[harmonic transition-state theory on RPBE//rev-vdW-DF2] surface dissociation step C2H6(ad) → 2 CH3(ad) on molybdenum(111): log10 of the site-normalized backward rate constant in s⁻¹ at unit coverages, 300 °C = -4.4, log10 of the probability of reaction per surface impingement from the gas at 300 °C = -20.1